Simulation summary

According to transition-state theory on optB88-vdW//r2SCAN+rVV10, the reaction [C2H3O2]* + HfCp(OMe)3 → OMe* + [C2H3O2]Hf(C5H5)(OMe)2 (HfCp(OMe)3 = (cyclopentadienyl)trimethoxohafnium) at a full inhibitor layer of acetic acid (bound by AcOH + OH* → C2H3O2* + H2O; 3.4 per nm²), less one molecule per cell, on amorphous SiO2 with 4.1 OH per nm² (1.45 nm² cell, gas at 10 Pa) (remark: not checked against measurements; one patch of a glass that a learned potential made; the slab has a lower form; with estimated vibrations) has a log₁₀ of the net reaction rate per surface site (s⁻¹) at 150 °C, side reactions ignored of -3.3, a log₁₀ of the net reaction rate per surface site (s⁻¹) at 250 °C, side reactions ignored of -3.6 and a log₁₀ of the net reaction rate per surface site (s⁻¹) at 350 °C, side reactions ignored of -3.8.

According to transition-state theory on rev-vdW-DF2//r2SCAN+rVV10, the reaction RuCp2 → C10H9Ru* + H* (by C-H scission; RuCp2 = bis(cyclopentadienyl)ruthenium) at a full inhibitor layer of trimethoxy(propyl)silane (bound by Si(nPr)(OMe)3 → SiC6H15O3* + ½ H2; 1.9 per nm²) on clean Ru(0001) (1.57 nm² cell, gas at 10 Pa) (remark: not checked against measurements; assumes that the H is carried off; the inhibitors move aside, over an unknown barrier; with estimated vibrations) has a log₁₀ of the net reaction rate per surface site (s⁻¹) at 150 °C, side reactions ignored of -5.5, a log₁₀ of the net reaction rate per surface site (s⁻¹) at 250 °C, side reactions ignored of -4.5 and a log₁₀ of the net reaction rate per surface site (s⁻¹) at 350 °C, side reactions ignored of -3.8.